Simulation summary

Formula; Symmetry; Method; Heat of formation [eV per atom]
WZn₃N₄; I4̄2m; DFT-r2SCAN; -0.41